DFT results

Task: estimate the PBE result for ruthenarsenite (ruthenium arsenide).
Answer: largest atomic moment 0.09 μB, magnetisation 0.04 T, size of the spin polarisation at Fermi level 5 % and lead of parallel spins over the best other order 0.0 meV per magnetic atom

Task: estimate the r²SCAN+rVV10 result for Cs5Cd2Tl10 (space group Amm2).
Answer: computed band gap 0.00 eV